[r2SCAN+SOC] Mg3Rh2Zn4 (space group C2/m), (001) surface, 7.7 Å film (remark: doubtful: it includes the strain energy of another functional's geometry): surface energy = 1.0 J/m²
[rSCAN] LaFeAl2O6 (space group R3, #146), F_O center (site 1 of 2), F doping level: 16.7% (remark: not the ground state): calculated widest DOS gap near the Fermi level EF = 1.443 eV, calculated HOMO-LUMO gap = 1.060 eV
[vdW-DF-C09] Zr6AuSn (space group Pm-3, #200), neutral Sn_Au center, supercell of 32 atoms: electronic density of states near the Fermi level (within about 0.4 eV) = 0.966 states/eV per atom
[PET-OMat-S (machine-learned potential)] Nb2AuC (space group R3m, #160), (11-20)-oriented surface, film 7.8 angstroms in thickness: surface energy = 2.1 J/m²